Simulation summary

r2SCAN gives an In atom (bonded to 6 O; 3.27 Å from the defect) at interstitial H (charge -1; as H on metal; nearest metals Zn at 1.6 Å, Ga at 1.8 Å, In at 2.8 Å, In at 3.1 Å and In at 3.3 Å) in amorphous In-Ga-Zn oxide (In:Ga:Zn = 2:1:2) (remark: such values missed their lab check, which had only other elements; a learned potential made the glass; usually not the lowest form at this charge; the sign means little, as η is near 1) a quadrupole coupling constant C_Q of ¹¹⁵In of -148 MHz and an EFG tensor asymmetry of 0.90.